Calculated properties

Q: What does revPBE give for B4 ZnO (remark: of the electrons alone, at long wavelengths)?
A: The refractive index is 2.27 and the birefringence is 0.0155.
In experiments on ZnO (P63mc), the refractive index is 2.013 (zincite, at 589 nm) and the size of the birefringence is 0.016 (hexagonal, at 589 nm).